Simulation summary

La2Pd3AuAs4 in C222, #21, Zr dopant on a La site, on 1 of 6 sublattice sites
functional: MS0
DOS within ~0.4 eV of E_F: 0.343 states/eV per atom

Ba2TaRuO6 in P4/mmm, #123, neutral C interstitial, vs. pure elements, 30 atoms/cell
functional: PBEsol
formation enthalpy: 3.23 eV

Cs2FeNiC6N6 in Fm-3m, #225
functional: PBEsol+DMFT
long-time d-shell moment in the paramagnet (maximum over sites): 1.778 μ_B
largest instantaneous d-shell magnetic moment: 1.854 μ_B

Nb2CuZn3 in P6_3/mmc, #194, Al dopant on a Zn site, on 1 of 18 sublattice sites
functional: HSE06
DOS within ~0.4 eV of E_F: 0.608 states/eV per atom

ZnV2O4 in R3m, neutral O vacancy (site 2 of 4), 28-atom cell
functional: HSE06
remark: doubtful
computed largest spacing between adjacent energy levels near the Fermi level: 1.526 eV

La2PtCu3Al4 in C222, #21, Pb dopant on an Al site (site 2 of 3), on 1 of 12 sublattice sites
functional: PBEsol
energy of substitution: 0.49 eV

BaHf3N4 in P6_3/mmc, #194, Ti dopant on a Hf site (site 2 of 2), on 1 of 18 sublattice sites
functional: optPBE-vdW
remark: doubtful: it includes the strain energy of another functional's geometry
energy of substitution: 0.67 eV

BaZnIn4 in Cmcm, #63, (110) facet, thickness t = 13.5 Å
functional: PBEsol
work function φ: 3.23 eV

Cd3Zn2SeTe4 in I-4m2, #119
functional: PBEsol
computed E_g: 0.69 eV

Y6As2PTe3 in P-1, #2, Cl dopant on a Te site (site 2 of 2), on 1 of 9 sublattice sites
functional: r²SCAN
cell length a: 4.157 Å
b: 8.529 Å
c-axis length: 9.498 Å
⟨d⟩ from the doped site to its 6 NNs: 3.155 Å
atomic volume change ΔΩ/Ω_0: -0.855 %

Ag2CdGeSeTe3 in Cm, #8, (010) facet, thickness t = 13.3 Å
functional: PBEsol+D3
E_vac − E_VBM: 4.98 eV

Zn7S4Se3 in Cm, #8, neutral S monovacancy (site 1 of 4), periodic cell with 28 atoms
functional: LDA
computed largest spacing between adjacent energy levels near the Fermi level: 1.740 eV
computed electronic gap between occupied and empty levels: 1.740 eV